Calculated properties

| formula | symmetry | functional | ε″ (interband, 3 eV) | ε″ (interband, 5 eV) |
|---|---|---|---|---|
| YNi4Pd | F-43m | DFT-r2SCAN | 10 | 7.6 |